First-principles data

[HSE06] Ba2CaB6O12 in R-3: formation enthalpy = -2.9 eV atom⁻¹
[LDA] Hf2Co in I4/mcm (remark: doubtful: it includes the strain energy of another functional's geometry): formation enthalpy = -0.3 eV atom⁻¹